Calculated properties

pristine rutile TiO2(110), surface O atom (bonded to Ti, and to Mo of the adsorbate; 0.7 Å above the adsorbate-free surface's top heavy atom) beside reacted MoF6 (split into F4MoO (with O from the slab, on O and Ti) and 2 × F (on Ti)), coverage 0.87 per nm²; r²SCAN+rVV10 (remark: other products may be lower); r(O-Ti) 1.77 Å; substrate–adsorbate bond distance d(O–Mo) 1.92 Å